DFT results

With SevenNet-0 (machine-learned potential), we obtain for CePtPO (P4/nmm) (at 16 GPa) an atomic volume of 15.0 Å³/atom.